Computed values

BaTiO3 (perovskite, 8 f.u. cell, 6 Y in place of Ba, 6 Al in place of Ti), one quasi-random realization, no residual stress by HSE06 on r²SCAN+rVV10 geometries (remark: not checked against measurements) → formation energy relative to 0.25 perovskite BaTiO3 + 0.75 perovskite YAlO3 334.0 meV per formula unit